Compound  Symmetry  Theory  Signed distance to the hull of all other phases (positive above) [meV per atom]
AuAlS2  R-3m  r²SCAN+rVV10  -40